Calculated properties

Within r2SCAN, ScAl4N5 in Imm2 is found to have a θ$_D$ from the mean sound velocity of 810.9 K.
C$_8$H$_9$NSe in P$\bar{1}$ was studied in DD-RSH-CAM, where its computed minimum direct energy gap equals 4.195 eV.
UFe2In in Fm-3m was studied in LDA, where its electronic density of states near the Fermi level (within about 0.2 eV) equals 2.048 states/eV per atom, its mean Fermi velocity ⟨v$_F$⟩ equals 1.066 10⁵ m/s and its maximum spin magnetic moment on a single atom equals 0.001 μB.
Within optB86b-vdW, Sc$_3$Co$_2$Al$_4$ in P$\bar{6}$ (opposite spins on successive (0001) layers) (remark: doubtful: it includes the strain energy of another functional's geometry) is found to have an energy relative to the ferromagnetically initialized state of 1.14 meV per Co atom.
Ta$_7$Ni in Im$\bar{3}$m was studied in LDA, where its electronic density of states near the Fermi level (within about 0.2 eV) equals 0.964 states/eV per atom.
Within HSE06, PtSe$_2$ in R$\bar{3}$m is found to have a computed energy band gap of 0.43 eV. When PtSe2 (1T, P-3m1) is measured, the band gap is 0.62 eV (film, bilayer, scanning tunneling spectroscopy).
Y$_2$ScHf$_3$Ir$_6$ in Immm was studied in TASK, where its computed energy band gap equals 0.00 eV.
Within MACE-MPA-0+D3(BJ) (machine-learned potential), B$_2$Al$_2$P$_3$Sb in Cm is found to have a G$_{VRH}$ of 38.96 GPa, a modulus of elasticity (Hill average) of 102.4 GPa, a Poisson's ratio (Voigt–Reuss–Hill average) of 0.314, a Vickers hardness H$_V$ from an empirical formula of 5.884 GPa, a polycrystalline longitudinal sound velocity of 6.399 km/s and a polycrystalline transverse sound velocity of 3.332 km/s.
Within PET-OMat-S (machine-learned potential), Pd$_3$Au$_2$AgPb$_2$ in Amm2 is found to have a volume per atom of 19.1 Å³ per atom.
double perovskite Ca₂CoWO₆ (ferromagnetically ordered) was studied in HSE06, where its computed energy band gap equals 3.10 eV.
Within PBEsol, Ag$_3$VSe$_4$ in P$\bar{4}$3m is found to have a volume per atom of 27.5 Å³ per atom.
Within PBEsol, RuPtP in F$\bar{4}$3m (+1% biaxial strain parallel to (110)) is found to have a volume per atom of 14.3 Å³ per atom.